Formula  Symmetry  Theory  Formation energy from the elements [eV/atom]
Sc₆RhAl₃  P2₁/m, No. 11  r²SCAN  -0.49